{"compound": "zinc-blende BP", "space_group": "F-43m", "system": "Cu interstitial, charge +1, no free-carrier scattering", "method": "HSE06 (partly with r²SCAN force constants) + T-matrix and Boltzmann transport", "remark": "the same calculation in r2SCAN missed its lab check on dopants that give free carriers", "defect concentration at which κ_latt(300 K) is 10% below its defect-free value [per cm³]": 1.6e+18, "defect concentration at which κ_latt(300 K) is 50% below its defect-free value [per cm³]": 4.5e+19}
{"compound": "C", "space_group": "Fd-3m", "system": "B on C's site, charge -1, no free-carrier scattering", "method": "HSE06 (partly with r²SCAN force constants) + T-matrix and Boltzmann transport", "remark": "the same calculation in r2SCAN missed its lab check on dopants that give free carriers", "defect concentration at which κ_latt(300 K) is 10% below its defect-free value [per cm³]": 7.7e+19}
{"compound": "zinc-blende InP", "space_group": "F-43m", "system": "H on P's site, neutral, H relaxed off the site, like an interstitial beside a vacancy", "method": "PBEsol (partly with r²SCAN force constants) + T-matrix and Boltzmann transport", "remark": "the same calculation in r2SCAN missed its lab check", "defect concentration at which κ_latt(300 K) is 10% below its defect-free value [per cm³]": 1.1e+18, "defect concentration at which κ_latt(300 K) is 50% below its defect-free value [per cm³]": 2.2e+19}
{"compound": "diamond-cubic Ge", "system": "Al interstitial, charge +1, no free-carrier scattering", "method": "PBEsol (partly with r²SCAN force constants) + T-matrix and Boltzmann transport", "remark": "the same calculation in r2SCAN missed its lab check on dopants that give free carriers; from a small supercell, whose images affect the defect strongly; the host's gap nearly or wholly closes in this functional", "defect concentration at which κ_latt(300 K) is 10% below its defect-free value [per cm³]": 1.9e+19, "defect concentration at which κ_latt(300 K) is 50% below its defect-free value [per cm³]": 3.7e+20}
{"compound": "4H-SiC", "system": "Al replacing C, 4H polytype, hexagonal (h) C site, charge +1, 2 unpaired electrons, no free-carrier scattering, averaged over directions", "method": "PBEsol (partly with r²SCAN force constants) + T-matrix and Boltzmann transport", "remark": "the same calculation in r2SCAN missed its lab check on dopants that give free carriers; the defect's scattering is probably a little low; leaves out scattering by the defect's spin or reorientation; from a small supercell, whose images affect the defect strongly; sensitive to a small gap between the defect's levels", "defect concentration at which κ_latt(300 K) is 10% below its defect-free value [per cm³]": 1.3e+18, "defect concentration at which κ_latt(300 K) is 50% below its defect-free value [per cm³]": 3e+19}
{"compound": "wurtzite AlN", "space_group": "P63mc", "system": "Be replacing Al, charge -1, no free-carrier scattering, averaged over directions", "method": "HSE06 (partly with r²SCAN force constants) + T-matrix and Boltzmann transport", "remark": "the same calculation in r2SCAN missed its lab check on dopants that give free carriers; the defect's scattering is probably a little low", "defect concentration at which κ_latt(300 K) is 10% below its defect-free value [per cm³]": 3.1e+19, "defect concentration at which κ_latt(300 K) is 50% below its defect-free value [per cm³]": 4.8e+20}
{"compound": "α-GaN", "system": "Ti replacing Ga, charge +1, no free-carrier scattering, averaged over directions", "method": "r²SCAN + T-matrix and Boltzmann transport", "remark": "this method missed its lab check on dopants that give free carriers; the defect's scattering is probably a little low", "defect concentration at which κ_latt(300 K) is 10% below its defect-free value [per cm³]": 2.6e+19, "defect concentration at which κ_latt(300 K) is 50% below its defect-free value [per cm³]": 4.5e+20}
{"compound": "zinc-blende GaP", "system": "Ti replacing Ga, charge +1, no free-carrier scattering", "method": "HSE06 (partly with r²SCAN force constants) + T-matrix and Boltzmann transport", "remark": "the same calculation in r2SCAN missed its lab check on dopants that give free carriers; the defect's scattering is probably a little low; from a small supercell, whose images affect the defect strongly", "defect concentration at which κ_latt(300 K) is 10% below its defect-free value [per cm³]": 5.8e+18, "defect concentration at which κ_latt(300 K) is 50% below its defect-free value [per cm³]": 7.9e+19}
{"compound": "ZnInGaO4", "space_group": "R3m", "system": "Mg on In's site, ordered model, charge +1, no free-carrier scattering, averaged over directions", "method": "r²SCAN + T-matrix and Boltzmann transport", "remark": "this method missed its lab check on dopants that give free carriers; the defect's scattering is probably a little low; the real, disordered material conducts heat much less well", "defect concentration at which κ_latt(300 K) is 10% below its defect-free value [per cm³]": 2.6e+19, "defect concentration at which κ_latt(300 K) is 50% below its defect-free value [per cm³]": 4.6e+20}
{"compound": "cubic In2O3", "system": "Ni replacing In, S6-symmetric In site, charge +1, no free-carrier scattering", "method": "HSE06 (partly with r²SCAN force constants) + T-matrix and Boltzmann transport", "remark": "the same calculation in r2SCAN missed its lab check on dopants that give free carriers; the defect's scattering is probably a little low; the change in the bonds probably reaches beyond the atoms calculated", "defect concentration at which κ_latt(300 K) is 10% below its defect-free value [per cm³]": 1.7e+20}
{"compound": "α-Al2O3", "system": "As replacing Al, charge +2, no free-carrier scattering, averaged over directions", "method": "r²SCAN + T-matrix and Boltzmann transport", "remark": "this method missed its lab check on dopants that give free carriers; the defect's scattering is probably a little low", "defect concentration at which κ_latt(300 K) is 10% below its defect-free value [per cm³]": 4.8e+19, "defect concentration at which κ_latt(300 K) is 50% below its defect-free value [per cm³]": 9e+20}
{"compound": "zinc-blende GaSb", "system": "Si replacing Sb, charge -1, no free-carrier scattering", "method": "HSE06 (partly with r²SCAN force constants) + T-matrix and Boltzmann transport", "remark": "the same calculation in r2SCAN missed its lab check on dopants that give free carriers; the defect's scattering is probably a little low", "defect concentration at which κ_latt(300 K) is 10% below its defect-free value [per cm³]": 2.6e+19, "defect concentration at which κ_latt(300 K) is 50% below its defect-free value [per cm³]": 3.4e+20}
{"compound": "zinc-blende GaAs", "system": "O replacing As, charge -1, O relaxed off the site, no free-carrier scattering", "method": "r²SCAN + T-matrix and Boltzmann transport", "remark": "this method missed its lab check on dopants that give free carriers; the defect's scattering is probably a little low; rough, as a distortion around the defect is nearly unstable", "defect concentration at which κ_latt(300 K) is 10% below its defect-free value [per cm³]": 2.4e+18, "defect concentration at which κ_latt(300 K) is 50% below its defect-free value [per cm³]": 4.1e+19}
{"compound": "B1 N1", "space_group": "F-43m", "system": "Zn replacing B, charge +1, 2 unpaired electrons, no free-carrier scattering", "method": "HSE06 (partly with r²SCAN force constants) + T-matrix and Boltzmann transport", "remark": "the same calculation in r2SCAN missed its lab check on dopants that give free carriers; the defect's scattering is probably a little low; leaves out scattering by the defect's spin or reorientation; rough, as its spin state depends on the k-points", "defect concentration at which κ_latt(300 K) is 10% below its defect-free value [per cm³]": 2.3e+18, "defect concentration at which κ_latt(300 K) is 50% below its defect-free value [per cm³]": 4.5e+19}
{"compound": "beta-Ga2O3", "system": "S replacing O, threefold (two octahedral Ga neighbors) O site, neutral, averaged over directions", "method": "PBEsol (partly with r²SCAN force constants) + T-matrix and Boltzmann transport", "remark": "the same calculation in r2SCAN missed its lab check", "defect concentration at which κ_latt(300 K) is 10% below its defect-free value [per cm³]": 1.6e+20}
{"compound": "zinc-blende AlSb", "system": "Mg replacing Al, charge -1, no free-carrier scattering", "method": "HSE06 (partly with r²SCAN force constants) + T-matrix and Boltzmann transport", "remark": "the same calculation in r2SCAN missed its lab check on dopants that give free carriers; the defect's scattering is probably a little low", "defect concentration at which κ_latt(300 K) is 10% below its defect-free value [per cm³]": 8.8e+18, "defect concentration at which κ_latt(300 K) is 50% below its defect-free value [per cm³]": 1.3e+20}
{"compound": "monoclinic HfO2", "system": "As replacing Hf, charge -1, no free-carrier scattering, averaged over directions", "method": "PBEsol (partly with r²SCAN force constants) + T-matrix and Boltzmann transport", "remark": "the same calculation in r2SCAN missed its lab check on dopants that give free carriers; the defect's scattering is probably a little low; the host's anharmonic force constants fit less well than usual", "defect concentration at which κ_latt(300 K) is 10% below its defect-free value [per cm³]": 1.1e+20}
{"compound": "zinc-blende AlAs", "system": "C replacing As, charge -1, no free-carrier scattering", "method": "PBEsol (partly with r²SCAN force constants) + T-matrix and Boltzmann transport", "remark": "the same calculation in r2SCAN missed its lab check on dopants that give free carriers; the defect's scattering is probably a little low", "defect concentration at which κ_latt(300 K) is 10% below its defect-free value [per cm³]": 8.5e+18, "defect concentration at which κ_latt(300 K) is 50% below its defect-free value [per cm³]": 1.3e+20}
{"compound": "c-BAs", "system": "Mg interstitial, charge +2, no free-carrier scattering", "method": "r²SCAN + T-matrix and Boltzmann transport", "remark": "this method missed its lab check on dopants that give free carriers", "defect concentration at which κ_latt(300 K) is 10% below its defect-free value [per cm³]": 4.3e+17, "defect concentration at which κ_latt(300 K) is 50% below its defect-free value [per cm³]": 4.9e+18}
{"compound": "zinc-blende GeSi", "space_group": "F-43m", "system": "Sn on Si's site, ordered model, neutral", "method": "PBEsol (partly with r²SCAN force constants) + T-matrix and Boltzmann transport", "remark": "the same calculation in r2SCAN missed its lab check; the real, disordered material conducts heat much less well", "defect concentration at which κ_latt(300 K) is 10% below its defect-free value [per cm³]": 2.3e+18, "defect concentration at which κ_latt(300 K) is 50% below its defect-free value [per cm³]": 6.9e+19}
{"compound": "zinc-blende AlP", "space_group": "F-43m", "system": "As on Al's site, neutral", "method": "PBEsol (partly with r²SCAN force constants) + T-matrix and Boltzmann transport", "remark": "the same calculation in r2SCAN missed its lab check; from a small supercell, whose images affect the defect strongly", "defect concentration at which κ_latt(300 K) is 10% below its defect-free value [per cm³]": 2.3e+18, "defect concentration at which κ_latt(300 K) is 50% below its defect-free value [per cm³]": 5.6e+19}
{"compound": "Si-I", "system": "substitutional Ge dopant, neutral", "method": "HSE06 (partly with r²SCAN force constants) + T-matrix and Boltzmann transport", "remark": "the same calculation in r2SCAN missed its lab check", "defect concentration at which κ_latt(300 K) is 10% below its defect-free value [per cm³]": 1e+19, "defect concentration at which κ_latt(300 K) is 50% below its defect-free value [per cm³]": 2e+20}
{"compound": "beta-Si3N4", "system": "Mg replacing Si, charge -2, no free-carrier scattering, averaged over directions", "method": "PBEsol (partly with r²SCAN force constants) + T-matrix and Boltzmann transport", "remark": "the same calculation in r2SCAN missed its lab check on dopants that give free carriers; the defect's scattering is probably a little low; this method makes the pure crystal's conductivity far too high; a defect's relative effect may be much too large", "defect concentration at which κ_latt(300 K) is 10% below its defect-free value [per cm³]": 7.6e+18, "defect concentration at which κ_latt(300 K) is 50% below its defect-free value [per cm³]": 1.2e+20}
{"compound": "tetragonal rutile SnO2", "system": "Mo replacing Sn, charge +2, no free-carrier scattering, averaged over directions", "method": "PBEsol (partly with r²SCAN force constants) + T-matrix and Boltzmann transport", "remark": "the same calculation in r2SCAN missed its lab check on dopants that give free carriers; the defect's scattering is probably a little low; the change in the bonds probably reaches beyond the atoms calculated", "defect concentration at which κ_latt(300 K) is 10% below its defect-free value [per cm³]": 2.3e+19, "defect concentration at which κ_latt(300 K) is 50% below its defect-free value [per cm³]": 3.3e+20}